Simulation summary

Task: estimate the r2SCAN result for C replacing O next to an interstitial H atom in α-Al2O3 (R-3c, rhombohedral) (net charge -1 e) (remark: such values missed their lab check, which had only other elements).
Answer: initial-state chemical shift of the aluminum 2p binding energy for one atom 1.8 Å from the centre of the defect, referenced to the perfect lattice -1.13 eV, initial-state chemical shift of the aluminum 2p binding energy for one atom 1.9 Å from the centre of the defect, referenced to the perfect lattice -1.02 eV, initial-state chemical shift of the aluminum 2p binding energy for one atom 2.0 Å from the centre of the defect, referenced to the perfect lattice -1.39 eV, initial-state chemical shift of the aluminum 2p binding energy for one atom 2.3 Å from the centre of the defect, referenced to the perfect lattice -1.06 eV, initial-state Al 2p core-level binding-energy shift relative to the perfect crystal (single atom 2.9 Å from the defect center, lower value of the 2 inequivalent sites at that distance) -0.36 eV and initial-state ΔE_B(Al 2p) w.r.t. perfect crystal (one atom at r = 2.9 Å from defect center, higher-valued of 2 site types at this r) -0.30 eV